Simulation summary

Compound  Space group  Functional  Elastic stiffness c33 [GPa]  Elastic stiffness c44 [GPa]  Elastic stiffness c66 [GPa]
rock salt magnesium sulfide  Fm-3m  revPBE+D3  178  57.5  57.5